Computed values

(La, Al) co-substituted perovskite SrTiO3 (3 La on Sr sites and 3 Al on Ti sites per 8 formula units), one special quasirandom structure, stress-free, space group P1, pseudo-cubic axes ordered a ≤ b ≤ c / DFT-LDA (remark: the same calculation in r2SCAN+rVV10 missed its lab check; omits the quantum motion that keeps real SrTiO3 non-polar) / soft-mode fraction of the ionic dielectric constant along b 0.14